Simulation summary

MACE-MPA-0 (machine-learned potential) predicts that RuAl2 intermetallic (No. 139) has an atomic volume of 13.8 Å³/atom.